First-principles data

isolated Co⁰–Co⁰ atom pair, putative electronic ground state | scalar-relativistic r2SCAN | highest occupied molecular orbital energy at a separation of 0.25 Å -6.53 eV | highest occupied molecular orbital energy at a separation of 0.3 Å -4.40 eV | highest occupied molecular orbital energy at a separation of 0.35 Å -2.22 eV | highest occupied molecular orbital energy at a separation of 0.4 Å -4.71 eV | highest occupied molecular orbital energy at a separation of 0.45 Å -5.02 eV | highest occupied molecular orbital energy at a separation of 0.5 Å -5.01 eV
an isolated pair of neutral K and Sb atoms, lowest electronic state found | scalar-relativistic r2SCAN | highest occupied molecular orbital energy at a separation of 1.2 Å -4.07 eV | highest occupied molecular orbital energy at a separation of 1.3 Å -4.01 eV | highest occupied molecular orbital energy at a separation of 1.4 Å -3.97 eV | highest occupied molecular orbital energy at a separation of 1.5 Å -3.95 eV | highest occupied molecular orbital energy at a separation of 1.6 Å -3.93 eV | highest occupied molecular orbital energy at a separation of 1.8 Å -3.88 eV